{"formula": "ZnSc2GeO6", "sg": "R3, no. 146", "xc": "r2SCAN+D3(BJ)-ATM", "m_h* (harmonic average over directions) [m0]": 1.573}
{"formula": "MgCd2ZnTe4", "sg": "Pmm2", "xc": "r²SCAN", "m_h* (harmonic average over directions) [m0]": 0.287, "highest zone-center phonon frequency of the computed cell [cm-1]": 251.1, "Cd3ZnTe4–Mg3ZnTe4 mixing energy (Pmm2 endmembers as reference) [meV per atom]": 0.257}
{"formula": "Au3Na2KSbP", "sg": "R3m, no. 160", "xc": "r²SCAN", "m_h* (harmonic average over directions) [m0]": 0.208}
{"formula": "ZnBeS2", "sg": "P-4m2, no. 115", "xc": "WC", "m_h* (harmonic average over directions) [m0]": 0.434}
{"formula": "LiBeP", "sg": "F-43m", "xc": "LDA", "m_h* (harmonic average over directions) [m0]": 0.255, "Hill shear modulus [GPa]": 63.54, "Young's modulus E in the Hill approximation [GPa]": 152.1, "single-crystal elastic constant C11 [GPa]": 173.8, "single-crystal elastic constant C12 [GPa]": 38.61}
{"formula": "InLiK2Cl6", "sg": "P-3m1, no. 164", "xc": "r2SCAN+D3(BJ)-ATM", "m_h* (harmonic average over directions) [m0]": 1.533, "highest zone-center phonon frequency of the computed cell [cm-1]": 368.9}
{"formula": "Gd4O4SeS", "sg": "C2/m", "xc": "HSE06", "m_h* (harmonic average over directions) [m0]": 0.705, "Hill shear modulus [GPa]": 64.13, "Young's modulus E in the Hill approximation [GPa]": 162.5, "highest zone-center phonon frequency of the computed cell [cm-1]": 505.4, "maximum local spin moment [Bohr magnetons]": 6.940, "Gd2O2S–Gd2O2Se mixing energy (P-3m1 endmembers as reference) [meV per atom]": 5.287}
{"formula": "Zn3Hg2CdTe6", "sg": "Pmm2, no. 25", "xc": "GGA-PBEsol", "m_h* (harmonic average over directions) [m0]": 0.073, "Hill shear modulus [GPa]": 18.04, "Young's modulus E in the Hill approximation [GPa]": 47.85, "VRH Poisson's ratio": 0.326, "polycrystalline longitudinal elastic wave velocity v_l [km/s]": 3.257}